| crystal | space group | functional | mass density [g/cc] | energy relative to competing phases [meV atom⁻¹] | cohesive energy [eV atom⁻¹] |
|---|---|---|---|---|---|
| SrCaS2 | Fd-3m | DFT-r2SCAN | 3.15 | 13 | 4.90 |